Formula, Symmetry, Theory, Result
Rh2CrSi, I4/mmm, DFT (r2SCAN), mean Bader atomic volume of rhodium 15.6 Å3; mean Bader atomic volume of chromium 9.3 Å3; mean Bader atomic volume of silicon 11.8 Å3
monoclinic C12H17NS2, #4, r2SCAN+rVV10, mean Bader atomic volume of carbon 9.3 Å3; mean Bader atomic volume of hydrogen 6.3 Å3; mean Bader atomic volume of nitrogen 13.5 Å3; mean Bader atomic volume of sulfur 26.7 Å3
hexagonal Bi2In6Co, #189, r2SCAN+rVV10, mean Bader atomic volume of cobalt 15.9 Å3; mean Bader atomic volume of indium 24.0 Å3; mean Bader atomic volume of bismuth 32.8 Å3
BaZnBe2(BO3)2F2, P-3, DFT (r2SCAN), mean Bader atomic volume of barium 21.9 Å3; mean Bader atomic volume of zinc 8.7 Å3; mean Bader atomic volume of beryllium 1.4 Å3; mean Bader atomic volume of boron 1.5 Å3; mean Bader atomic volume of oxygen 13.2 Å3; mean Bader atomic volume of fluorine 12.6 Å3
tetragonal Bi2BaRb2O7, #139, DFT (r2SCAN), mean Bader atomic volume of rubidium 25.6 Å3; mean Bader atomic volume of barium 21.7 Å3; mean Bader atomic volume of bismuth 12.8 Å3; mean Bader atomic volume of oxygen 15.1 Å3
tetragonal Ga3ZnLa4, #139, DFT (r2SCAN), mean Bader atomic volume of lanthanum 25.0 Å3; mean Bader atomic volume of zinc 26.1 Å3; mean Bader atomic volume of gallium 29.6 Å3
MnCr2TaO8, Cmmm, r2SCAN+U, mean Bader atomic volume of manganese 6.8 Å3; mean Bader atomic volume of chromium 7.2 Å3; mean Bader atomic volume of tantalum 8.8 Å3; mean Bader atomic volume of oxygen 11.5 Å3
Rb2MoS3, P-1, r2SCAN+rVV10, mean Bader atomic volume of rubidium 28.8 Å3; mean Bader atomic volume of molybdenum 16.4 Å3; mean Bader atomic volume of sulfur 36.2 Å3